Computed values

crystal, system, theory, remark, "uncorrected E_form relative to the stoichiometric interface, with the nitrogen chemical potential set by N2 at 0 K [eV per N added]"
wurtzite Al0.67Sc0.33N(0001) capacitor with short-circuited Al(111) electrodes, "8 cation planes thick, ordered alloy with zigzag chains of the rarer cation, fcc Al strained to fit the film, abrupt single-domain model, with 1/3 N added for each outermost cation at its top interface, polarized toward the top interface", PBEsol on r2SCAN+rVV10 geometries, not checked against measurements; an electrode reconstructed; an electrode reconstructed in the reference capacitor; includes any change in the interface's reconstruction, -2.29
wurtzite Al0.67Sc0.33N(0001) capacitor with short-circuited Pt(111) electrodes, "8 cation planes thick, ordered alloy with zigzag chains of the rarer cation, fcc Pt strained to fit the film, abrupt single-domain model, with 1/3 N added for each outermost cation at its top interface, polarized toward the top interface", RPBE on r2SCAN+rVV10 geometries, not checked against measurements; includes any change in the interface's reconstruction, 0.76